DFT results

lanthanum vanadium nitride La$_{2}$V$_{2}$N$_{5}$ (P1, no. 1) by r²SCAN → electron density of states mass 3.6 m_e, effective density of conduction states at 300 K 1.7e+20 per cm³, distance to the next conduction band of its spin 0.01 eV, hole mass 9.8 m_e, hole density of states mass 9.1 m_e, effective density of valence states at 300 K 6.9e+20 per cm³
KGdCl4 (P-1) by r2SCAN+rVV10 → band centre from the valence band top (filled shells, Cl 3p) -1.23 eV